First-principles data

With r2SCAN+rVV10, we obtain for NaCu2InI6 (Pm) a volume of 33.0 Å³/atom.
With r2SCAN, we obtain for intermetallic ScCo₂Sn₃ (P4̄m2) an energy of formation of -0.16 eV/atom.
With r2SCAN, we obtain for FeAuAl3 (P3m1) an energy of formation of -0.28 eV/atom.
Calculations on Cs₃NiO₃ (cesium nickel oxide) (C2/m) with r2SCAN (remark: the magnetic order is undecided) yield a largest atomic moment of 1.78 μB, a magnetisation of 0.00 T and a lead of parallel spins over the best other order of -1 meV per magnetic atom.
With r2SCAN+U, we obtain for Ni₂CoCl₆ (nickel cobalt chloride) (P3̄1m) a net moment of 0.00 μB/atom.
With r2SCAN, we obtain for KNi₂F₆ (potassium nickel fluoride) (Fm3̄m) a calculated band gap of 0.00 eV.
With r2SCAN+rVV10, we obtain for NaTl₂CrCl₆ (sodium thallium chromium chloride) (P3̄m1) a largest atomic moment of 2.69 μB, a magnetisation of 0.00 T and a lead of parallel spins over the best other order of -2 meV per magnetic atom.
With HSE06, we obtain for Ba₂Li₂TeO₆ (R3̄m) an energy above competing phases of 2 meV/atom.
Calculations on MnFeGe₃ (manganese iron germanide) (P3m1) with PBE yield an energy of formation of 0.03 eV/atom.
With HSE06+D3, we obtain for PtTiSe₄ (platinum titanium selenide) (P2/m) a net moment of 0.00 μB/atom.
With HSE06, we obtain for Cs₂LiIrC₆N₆ (Fm3̄m) a calculated least direct gap of 7.14 eV.
Calculations on RaMnO₂ (radium manganese oxide) (Cmcm) with r2SCAN+rVV10 yield a volume of 16.5 Å³/atom.
Calculations on Ba₃VO₆B (P1̄) with r2SCAN+U yield a density of 4.82 g/cm³.
Calculations on Fe₂N (iron nitride) (Pbcn) with r2SCAN yield an energy of formation of 0.00 eV/atom. As measured, it has a formation enthalpy of -3.8 kJ/mol (orthorhombic, 298 K).
With r2SCAN, we obtain for ScMn₆Ga₄Ge₂ (scandium manganese gallium germanide) (P6/mmm) a calculated band gap of 0.00 eV.
Calculations on ordered TlGa₀.₅Al₀.₅Se₂ (P4̄m2) with r2SCAN+rVV10 yield a density of 6.62 g/cm³, an energy above competing phases of 48 meV/atom and a cohesive energy of 3.51 eV/atom.